Calculated properties

We ran SG4 on the (101) surface of Sc5RuAu4 (space group P4/mmm) (12.9 Å film) and found that its workfunction is 3.5 eV.